| Crystal | System | Functional | Remark | Voronoi spin population of the atom [electrons] |
|---|---|---|---|---|
| monoclinic HfO2 | pair made of a N interstitial and a H interstitial, charge +1, spin 1/2, about C1 symmetry, nucleus: Hf with 7 O at 2.03 to 2.30 Å and 1 N at 2.86 Å, 2.86 Å from the atom with the most spin | PBEsol on HSE06 geometries | this charge is never the stable one | 0.007 |